Simulation summary

crystal & space group & theory & remark & result & measured \\
\hline
CsCrV₂O₇ & P2/c & r²SCAN & the magnetic order is undecided & maximum local moment m_max 2.32 Bohr magnetons; magnetization 0.24 T; energy of the lowest non-ferromagnetic order relative to the ferromagnetic state 0.0 meV per magnetic atom & - \\
Na2S & P63/mmc & diffusion Monte Carlo on cohesion (with LDA's fixed nodes) & - & DMC atomization energy per atom 2.90 eV/atom & Na2S (antifluorite, Fm-3m): cohesive energy = 207.4 kcal/mol, or 2.998 eV per atom \\
Te₂O₅ & P2₁ & HSE & - & theoretical energy gap 3.25 eV & - \\
NiMnSc₂O₆ & R3 & r²SCAN+U & - & formation energy from the elements -2.76 eV/atom & - \\